DFT (r2SCAN) run on Ir2Si-terminated MnP-type IrSi(101) / 7.3 F atoms per nm² / Ir2Si-terminated MnP-type IrSi(101) junction, listed from the bottom up, close-packed rows parallel, the two leads twinned (remark: an idealized interface; a lower structure may exist) finished: mean Bader charge of the interlayer's F atoms = -0.88 e, shortest F-Si distance = 1.60 Å, shortest F-Ir distance = 2.48 Å